Task: estimate the GGA-PBEsol result for In substituting for Mg (site 3 of 4) in Ca2Mg4AsBi3 [P3m1] (8.33% In) (remark: doubtful).
Answer: total magnetization of the cell 0.334 Bohr magnetons and highest spin magnetic moment among all atomic sites 0.052 Bohr magnetons

Task: estimate the MACE-MPA-0 (machine-learned potential) result for neutral silicon on the nickel site in orthorhombic PtPd3Ni2Si3 [Amm2] (36-atom supercell, referenced to the pure elements).
Answer: defect formation energy 2.11 eV

Task: estimate the PBE+D3(BJ) result for an ultrathin sheet of 3R-MoS2 [R3m] (1L).
Answer: electron effective mass 0.48 m_e

Task: estimate the GGA-PBEsol result for the (100) facet of monoclinic Ti5NbN6 [C2/m] (slab thickness = 4.5 Å).
Answer: avg. NN distance rNN 2.049 Å, slab thickness d between the centres of the outermost atoms 3.003 Å and smallest interatomic separation 2.001 Å

Q: What does r2SCAN+rVV10 give for the (100) facet of monoclinic Cu3In2AlO6 [C2/m] (slab thickness = 5.1 Å)?
A: The electron affinity (EA) is 4.29 eV.

Q: What does GGA-PBE give for Mo substituting for Nb (next to 3 C and 3 N) in Nb3CN2 [P-6m2] (1 in 12)?
A: The N(E) within ~0.4 eV of EF is 0.342 states/eV per atom.

Q: What does GGA-PBEsol give for an ultrathin sheet of scacchite (MnCl2) (layer count 2) (remark: not the ground state)?
A: The highest spin magnetic moment among all atomic sites is 4.375 Bohr magnetons.

Task: estimate the LDA result for tetragonal TiRuNiAl [P4mm] (remark: doubtful: it includes the strain energy of another functional's geometry).
Answer: ΔEf -0.65 eV atom⁻¹

Task: estimate the LDA result for the (001) facet of tetragonal Sc5N4P [I4/m] (slab thickness = 4.8 Å).
Answer: ionisation energy 4.60 eV

Task: estimate the GGA-PBEsol result for monoclinic ordered Sn0.125Ge0.125Si0.75O2 [C2].
Answer: mixing enthalpy with respect to C2 GeSi3O8 and C2 SnSi3O8 0.663 meV per atom

Task: estimate the GGA-PBEsol result for Te substituting for As (site 2 of 3) in Al2PAs [Cm] (1 in 18).
Answer: calculated largest energy gap near the Fermi level 1.285 eV and calculated E_gap (HOMO-LUMO) 0.000 eV

Task: estimate the GGA-PBE result for a bismuth atom occupying a germanium lattice site in tetragonal NaAlGe [P4/nmm] (1-in-8 replacement).
Answer: a 4.269 Å, c-axis lattice parameter 7.453 Å, mean dopant–neighbour distance over the 4 closest atoms 2.903 Å and volumetric strain based on volume per atom 3.837 %

Q: What does PET-MAD-S 1.6 (machine-learned potential) give for triclinic Al5InP2As3Sb [P1]?
A: The longitudinal sound velocity vl (polycrystalline) is 5.483 km/s, the transverse sound velocity vt of the polycrystalline aggregate is 3.094 km/s and the Debye temperature from elastic constants is 355.5 K.

Task: estimate the GGA-PBE result for a copper atom occupying a magnesium lattice site in trigonal ordered Mg0.5Cd0.5S0.5Te0.5 [P3m1] (at a (0001) biaxial strain of +1% (ordered structure's axes), site fraction 1/9).
Answer: a 4.427 Å, c-axis lattice parameter 7.070 Å, mean dopant–neighbour distance over the 4 closest atoms 2.537 Å and volumetric strain based on volume per atom -0.356 %

Task: estimate the GGA-PBE result for Ni3SO6 [R3] (remark: not the ground state).
Answer: a 4.951 Å and c-axis lattice parameter 13.45 Å

Task: estimate the PBE+D3(BJ) result for a neutral molybdenum vacancy defect (next to 6 Se) in trigonal ordered MoS0.5Se1.5 [P3m1] (-1% biaxial (0001) strain, 24-atom supercell, elemental reference states).
Answer: defect formation energy 5.09 eV

Task: estimate the HSE03 result for an ultrathin sheet of SnPbPt2S3Se5 (remark: doubtful).
Answer: electron affinity (EA) 5.32 eV

Task: estimate the PET-OMAD-S (machine-learned potential) result for the (11-20) facet of rhombohedral Si5CGe4 [R3m] (slab thickness = 5.6 Å).
Answer: surface formation energy 0.87 J/m^2

Q: What does LDA give for an ultrathin sheet of monoclinic NbWReS6 [Cm] (layer count 2)?
A: The calculated electronic band gap is 0.87 eV.

Task: estimate the r²SCAN result for the (100) surface of Ga5P2As3 [Imm2] (5.9 Å film).
Answer: ionisation energy 5.41 eV

Task: estimate the LDA result for the (10-10) facet of trigonal Cs2ZrF6 [P-3m1] (slab thickness = 5.4 Å).
Answer: ionisation energy 7.49 eV

Q: What does GGA-PBE give for a neutral Hg-on-Zn antisite (site 1 of 4) in HgZn4Te5 [Cm] (30-atom cell)?
A: The average outward movement of the atoms coordinating the defect site is 0.148 Å and the maximum host-atom displacement Δr_max is 0.159 Å.

Task: estimate the GGA-PBE result for CaCuP [P63/mmc].
Answer: ΔEf -0.88 eV atom⁻¹

Task: estimate the AM05 result for a neutral interstitial hydrogen atom in hexagonal close-packed Pd (36-atom supercell, referenced to the pure elements) (remark: doubtful: it includes the strain energy of another functional's geometry).
Answer: defect formation energy -0.44 eV